{"compound": "Ni2Al3", "space_group": "P-3m1, no. 164", "system": "vacancy-mediated migration of chromium, on Al's site, paired with a vacancy of Al", "method": "r²SCAN", "q_Bader(Cr) at the transition state [e]": 0.60, "m_Cr at the TS [Bohr magnetons]": 3.15, "transition-state relaxation volume [Å³]": -1.0, "nearest chromium-nickel distance at the transition state [Å]": 2.47, "nearest chromium-aluminum distance at the transition state [Å]": 2.71}
{"compound": "RuAl", "space_group": "Pm-3m, no. 221", "system": "vacancy-mediated migration of chromium, on Ru's site, paired with a vacancy of Ru", "method": "r²SCAN", "QTAIM charge of Cr in the ground-state configuration [e]": 0.24, "μ(Cr) in the lowest-energy state [Bohr magnetons]": 3.32, "relaxation volume in the lowest-energy state [Å³]": 1.7, "shortest Cr-Al distance in the lowest-energy state [Å]": 2.66, "shortest Cr-Ru distance in the lowest-energy state [Å]": 2.89}
{"compound": "MoC", "space_group": "P-6m2", "system": "Cr migration by the interstitial mechanism", "method": "r²SCAN", "QTAIM charge of Cr in the ground-state configuration [e]": 0.40, "μ(Cr) in the lowest-energy state [Bohr magnetons]": 0, "relaxation volume in the lowest-energy state [Å³]": 13.2, "shortest Cr-C distance in the lowest-energy state [Å]": 2.14, "shortest Cr-Mo distance in the lowest-energy state [Å]": 2.25}
{"compound": "NiSi2", "space_group": "Fm-3m, no. 225", "system": "chromium interstitial", "method": "r²SCAN", "q_Bader(Cr) [e]": 0.42, "Cr magnetic moment [Bohr magnetons]": 0, "relaxation volume [Å³]": 5.4, "shortest chromium-silicon distance [Å]": 2.42, "shortest chromium-nickel distance [Å]": 2.72}